First-principles data

compound	symmetry	method	remark	mixing enthalpy with respect to R3m Cd2Hg3STe4 and R3m Zn2Hg3STe4 [meV per atom]
monoclinic ordered Zn0.3Cd0.1Hg0.6S0.2Te0.8	Cm	HSE06	doubtful: it includes the strain energy of another functional's geometry	-11.98